Simulation summary

SrTiO3 in the amorphous state, reaction Sr-O + H2O → Sr-OH + H-O of one molecule with one Sr-O bond, at one 2.76 Å bond picked for a low transition state, with the attacked Sr bonded to 7 O, and the leaving O to 2 Ti and 2 Sr at angles of 93°, 95° and 135° to the bond by rev-vdW-DF2 on r²SCAN+rVV10 geometries (remark: the same calculation in r2SCAN+rVV10 missed its lab check on reaction energies; a learned potential made the glass; other bonds change too; the search is unsure in glasses with a metal; the attacked bond doesn't fully break) -> ΔE_rxn (vs. free molecule + empty glass, negative = favourable) -0.62 eV
the reaction W(CH3)5* → W(CH3)4* + CH3* on Si-terminated tetragonal WSi2(112) by RPBE//rev-vdW-DF2 (remark: this method puts whole depositions too far uphill) -> reaction energy with each species adsorbed separately -2.34 eV
the reaction SiHF* → SiH* + F* on Si-terminated CoSi2(111) by RPBE//rev-vdW-DF2 (remark: not checked against measurements) -> reaction energy with each species adsorbed separately 0.07 eV
methylated amorphous SiO2 (a model of SiOCH), with 2.8 Si-CH3 and 1.4 OH per nm², reaction CF3COOH → O2CCF3* + H* (opening one of the surface's Si-O bonds), 1.45 nm² cell by HSE06-D3(BJ)//r²SCAN+rVV10 (remark: not checked against measurements; one patch of a glass that a learned potential made; the slab may have a lower form) -> E(adsorbed products) − E(separated reactants) 0.17 eV
conversion of adsorbed CH3CH2OH and adsorbed fluorine into adsorbed CH3CH2O and adsorbed HF on Mo(110) by RPBE//rev-vdW-DF2 (remark: not checked against measurements) -> reaction energy with each species adsorbed separately 0.05 eV
splitting of chemisorbed CNH2 into adsorbed CNH and a hydrogen adatom on Al-terminated Al3Ti(110) by rev-vdW-DF2 (remark: not checked against measurements) -> reaction energy with each species adsorbed separately 0.14 eV
a-HfO2 slab with 6.7 surface OH per nm², reaction O-H* + Hf(NO3)4 → O-Hf(NO3)3* + HNO3, 1.19 nm² cell by HSE06-D3(BJ)//r²SCAN+rVV10 (remark: not checked against measurements; one patch of a glass that a learned potential made) -> E(adsorbed products) − E(separated reactants) -1.69 eV, overall energy change of reaction from isolated reactants to isolated products -1.43 eV, ΔE_des (gaseous product) 0.26 eV
bare W(110) slab, reaction HfI4 → HfI3* + I* at a full inhibitor layer of butanal (bound by butanal → C4H7O* + ½ H2; 4.0 per nm²), 1.48 nm² cell by r²SCAN+rVV10 (remark: not checked against measurements; the inhibitors move aside, over an unknown barrier) -> E(adsorbed products) − E(separated reactants) 0.05 eV
the reaction CHCHC* → CCHC* + H* on Rh(111) by RPBE//rev-vdW-DF2 (remark: not checked against measurements) -> reaction energy with each species adsorbed separately 0.29 eV
dissociation of adsorbed AlI3 into adsorbed AlI2 and I on the Al/Rh-terminated RhAl(110) surface by r²SCAN+rVV10//rev-vdW-DF2 (remark: this method puts whole depositions too far uphill; a pose with a barely broken bond is lower) -> reaction energy with each species adsorbed separately -0.33 eV
CH3C(O)CHC(O)CHO* → CH3C(O)CHC(O)CO* + H* on Cu(111) by r²SCAN+rVV10//rev-vdW-DF2 (remark: not checked against measurements) -> reaction energy with each species adsorbed separately 0.54 eV
CH2CO(ads) → CH2(ads) + CO(ads) on Co(0001) by optB88-vdW//rev-vdW-DF2 (remark: not checked against measurements) -> reaction energy with each species adsorbed separately -0.59 eV